First-principles data

C$_{5}$H$_{5}$NO$_{3}$S [P2$_{1}$/c, #14]; rMS-RPBEl; average electron effective mass 2.46 m0
NbRu$_{5}$CoAl$_{5}$ [I$\bar{4}$m2, #119]; PBEsol; single-crystal elastic constant C33 365.6 GPa; single-crystal elastic constant C44 115.0 GPa; Poisson's ratio (Hill) 0.281; polycrystalline longitudinal sound velocity 6.730 km s⁻¹; polycrystalline transverse sound velocity 3.714 km s⁻¹; Debye temperature from elastic constants 520.0 K
Ba$_{2}$SrS$_{3}$ [P$\bar{3}$m1, #164]; PBEsol+D3(BJ); single-crystal elastic constant C13 42.14 GPa; single-crystal elastic constant C33 83.53 GPa; single-crystal elastic constant C44 45.76 GPa; Poisson's ratio (Hill) 0.263; polycrystalline longitudinal sound velocity 4.709 km s⁻¹; polycrystalline transverse sound velocity 2.669 km s⁻¹
Ta$_{2}$IrAl$_{3}$ [P6$_{3}$/mmc, #194]; optB88-vdW (remark: doubtful: it includes the strain energy of another functional's geometry); E$_{f}$ -0.54 eV per atom
Mg3Y2Lu2Co2 [C2/m], C2/m order with 75% unlike pairs; PBEsol; compression modulus 52 GPa
HfZr3Co4Pd4In4 [P-43m], on the lattice of HfZr3Co4Ni4In4; HSE06; total magnetic moment per atom 0.48 μB/atom
IrCo$_{2}$Cu$_{2}$Al [Imm2, #44]; HSE06; calculated electronic band gap 0.00 eV
Lu$_{2}$S$_{3}$ [Pnma, #62], -1% uniaxial strain along [001]; HSEsol; calculated E$_{g}$ (direct) 1.400 eV
Ag$_{8}$Bi$_{2}$Sb [C2/m, #12]; MS0; density of electronic states g(E) within roughly 0.4 eV on either side of the Fermi level 0.289 states/eV per atom
FeMn$_{3}$Pd$_{3}$ [P1, #1]; TASK; density of electronic states g(E) within roughly 0.4 eV on either side of the Fermi level 0.617 states/eV per atom; maximum local spin moment 4.173 μB
CsKBa2Sb2 [P-6m2]; PBEsol; E$_{f}$ -0.81 eV per atom
CuCo$_{3}$Al$_{2}$ [P4/mmm, #123]; LDA; total magnetic moment per atom 0.13 μB/atom